DFT results

Compound & Space group & System & Functional & Electron work function [eV] \\
\hline
Ir$_{5}$InGa$_{4}$(110) & P4/mmm & slab thickness = 8.5 Å & r2SCAN+SOC & 4.97 \\